DFT results

Task: estimate the r2SCAN+D3(BJ) result for triclinic C22H24S4 [P-1, #2].
Answer: calculated E_gap 1.84 eV

Q: What does PET-MAD-S 1.6 (machine-learned potential) give for tetragonal BiZnPd5 [P4/mmm, #123] ((001) in-plane biaxial strain of +1%)?
A: The mean atomic volume is 17.2 A^3/atom.

In the lab, CS2 (phase not stated) shows a density of 1.5539 g/cm³ (157.5 K).
Q: What does r2SCAN+D3(BJ) give for CS2 [P42/mnm]?
A: The D_calc is 1.582 g/cc, the mean nearest-neighbor separation is 1.547 Å, the unit-cell parameter a is 5.241 Å, the lattice constant c is 5.819 Å and the mean first-shell distance at the S site is 1.547 Å.

Task: estimate the PET-MAD-S 1.6 (machine-learned potential) result for Sc3InGa2Al4P10 [C2].
Answer: bulk modulus 75 GPa

Q: What does r2SCAN meta-GGA give for TiMoHfO9 [P4mm]?
A: The density of states N(E) averaged over approximately E_F ± 0.4 eV is 0.381 states/eV per atom, the spin polarisation in the vicinity of the Fermi level is -90.68 % and the max. atomic spin moment m_s is 0.841 μ_B.

Q: What does HSE06 hybrid DFT give for trigonal PbSrH2O2ClBr [P3m1, #156] (+1.6% uniaxial deformation along [11-20])?
A: The mean transverse strain ε_trans is -0.518 %.

Q: What does DD-PBE0 give for Hf2ZrPbO8 [P-42m]?
A: The calculated E_gap is 3.83 eV.

Task: estimate the rMGGAC result for TaSn2S6 [R-3] (+2.25% shear strain between [11-20] and [0001]).
Answer: density of states N(E) averaged over approximately E_F ± 0.2 eV 0.234 states/eV per atom

Task: estimate the r2SCAN meta-GGA result for MnFe6Pt [Pmm2] (on the lattice of MnFe6Ni).
Answer: net spin moment 2.51 μB per atom

Task: estimate the PET-OMat-S (machine-learned potential) result for rhombohedral ordered Nb0.5Ta0.5CrC2 [R-3m, #166].
Answer: bulk modulus 232 GPa

Task: estimate the MS2 result for tetragonal MoNb5 [P4/mmm, #123].
Answer: density of states N(E) averaged over approximately E_F ± 0.2 eV 1.189 states/eV per atom

Task: estimate the Stillinger-Weber (force field) result for HgCd3Se2Te2 [R3m].
Answer: mean atomic volume 30.7 A^3/atom

Task: estimate the DFT (PBEsol) result for cubic BiRuO3 [Pm-3m, #221].
Answer: density of states N(E) averaged over approximately E_F ± 0.4 eV 0.823 states/eV per atom

Task: estimate the r2SCAN meta-GGA result for MgMnMo2O8 [P2].
Answer: hole effective mass (harmonic mean over directions) 1.371 m_0 and max. atomic spin moment m_s 4.356 μ_B

Q: What does PET-OMAD-S (machine-learned potential) give for monoclinic W5Al [C2/m, #12]?
A: The bulk modulus is 254 GPa.

Task: estimate the rev-vdW-DF2 result for monoclinic BiBr3 [P21/c, #14].
Answer: conduction-band effective mass 0.60 m_0

Q: What does PET-OMat-S (machine-learned potential) give for trigonal ordered Mg0.5Zn1.5CoSi [P3m1, #156]?
A: The formation enthalpy is -0.25 eV/atom.

Q: What does DFT (PBEsol) give for CuMoSe4 [P-1]?
A: The formation enthalpy is -0.22 eV/atom.

Task: estimate the HSEsol result for RhNiPt2Al4 [Imm2] (-2.4% uniaxial strain along [010], other dimensions held).
Answer: density of states N(E) averaged over approximately E_F ± 0.4 eV 0.314 states/eV per atom

Task: estimate the DFT (PBEsol) result for hexagonal V3Hf3GeSi2 [P-62m, #189].
Answer: net spin moment 0.17 μB per atom

Q: What does DFT (PBEsol) give for orthorhombic Cu2Mn [Immm, #71]?
A: The calculated E_gap is 0.00 eV.

Task: estimate the DFT (PBEsol) result for monoclinic ordered AlAs0.25Sb0.75 [Pc, #7].
Answer: mean atomic volume 27.6 A^3/atom

Q: What does PBEsol+DMFT give for tetragonal NiPtMn2N [P4/mmm, #123] (P = 10 GPa)?
A: The largest long-lived d-shell local moment in the paramagnetic state is 3.449 μ_B and the maximum short-time (τ = 0) d-shell moment is 3.637 μ_B.

Task: estimate the DFT (PBEsol) result for orthorhombic AgCoFeV [Pmmm, #47] (remark: doubtful).
Answer: calculated E_gap 0.00 eV

Task: estimate the r2SCAN meta-GGA result for monoclinic Ag4Au3Mg2 [C2/m, #12] (P = 10 GPa).
Answer: maximum first-shell bond length around gold 2.906 Å and change in cell volume -7.361 %

Task: estimate the r2SCAN meta-GGA result for tetragonal CoLaSiP [P4/nmm, #129].
Answer: bulk modulus 97 GPa

Task: estimate the r2SCAN meta-GGA result for Ni5Cu4Ge2Sb [P3m1] (remark: doubtful: the cells may differ in a second way, such as a distortion that only some of them made, so their differences needn't come from the stated change).
Answer: mean atomic volume 12.3 A^3/atom

Q: What does DFT (PBEsol) give for Zr2CoNiSi2 [R-3m]?
A: The formation enthalpy is -0.38 eV/atom.

Task: estimate the vdW-DF-cx result for orthorhombic SnGaLiSe4 [Aem2, #39] (remark: doubtful: it includes the strain energy of another functional's geometry).
Answer: formation enthalpy -0.58 eV/atom

Task: estimate the evGW@r2SCAN result for orthorhombic GeSiCSn [I212121, #24] (-1% uniaxial deformation along [010]).
Answer: calculated E_gap 0.81 eV

Q: What does revPBE0 give for triclinic CrInBF6 [P1, #1] (up-up-down magnetic order)?
A: The calculated E_gap is 4.57 eV.

Q: What does HSE06 hybrid DFT give for trigonal HfBaAs2O8 [P-3m1, #164]?
A: The calculated minimum vertical band gap is 5.878 eV, the hole effective mass (harmonic mean over directions) is 1.874 m_0 and the median of the energy distribution of optical transitions is 11.73 eV.